First-principles data

Crystal, Symmetry, Functional, R(450 nm) [%], R(550 nm) [%], R(633 nm) [%], R(650 nm) [%]
Pd4SbTe, Cmc2_1, DFT (r2SCAN), 49, 55, 61, 60
Sc4MgPt5, P4/mmm, DFT (r2SCAN), 34, 60, 69, 69